DFT results

According to DFT (PBE), ZrWMo$_{2}$N$_{4}$ [P$\bar{3}$m1] (-1.2% equibiaxial strain in (0001)) has an out-of-plane strain ε$_{⊥}$ for the (0001) orientation of 0.624 %.